First-principles data

In vacancy decorated with 2 H atoms near the amorphous HfO2/amorphous In2O3 interface, in the amorphous In2O3, 0.8 Å away from interface 1
functional: HISS
remark: one site in one model; a metastable level in HSE06; the same calculation in HSE06 missed its lab check
thermodynamic transition level ε(0/-1) relative to the valence band maximum of amorphous In2O3: 1.28 eV